Simulation summary

PET-OMAD-S (machine-learned potential) run on Ca3Ga3SnGe2H3 (space group No. 146) finished: B_0 = 51 GPa